First-principles data

Tin on the aluminum site in ZrRuAl in P31m (1 in 9) was studied in GGA-PBEsol, where its N(E) within ~0.4 eV of E_F equals 0.668 states/eV per atom.
Au substituting for Cu (next to 8 Al) in Pt2NiCu2Al7 in Cm (25% Au) was studied in GGA-PBEsol, where its mean dopant–neighbour distance over the 8 closest atoms equals 2.611 Å and its per-atom volume change ΔV/V_0 equals 1.948 %.
Within DFT-LDA, a (101) film of Mg5Y (about 13 Å thick ({301} on the underlying tetragonal axes), with Cd for the outermost Mg) is found to have an E_vac − E_F of 4.01 eV.
Mercury on the silver site (site 2 of 3) in Ni2AgIn in P-6m2 (1 in 9) was studied in r²SCAN, where its unit-cell edge length a equals 5.081 Å, its c-axis length equals 8.827 Å, its mean dopant–neighbour distance over the 9 closest atoms equals 2.779 Å and its per-atom volume change ΔV/V_0 equals 0.667 %.
Within DFT-LDA, cobalt on the zirconium site in cubic BaZrO3 in Pm-3m (1 in 8) (remark: doubtful: it includes the strain energy of another functional's geometry) is found to have a ΔE_sub of 9.31 eV.
Tin on the germanium site (site 3 of 3) in Sr2Pt3ZnGe4 in C222 (1 in 12) was studied in optB88-vdW, where its N(E) within ~0.4 eV of E_F equals 0.419 states/eV per atom.
Within N12, the Sc2IrPt(110) surface in P4/mmm (9.1 Å film) (remark: doubtful: it includes the strain energy of another functional's geometry) is found to have an E_surf of 1.61 J/m^2.
Within GGA-PBEsol, the CeO(001) surface in Fm-3m (7.4 Å film) is found to have an E_vac − E_F of 2.22 eV.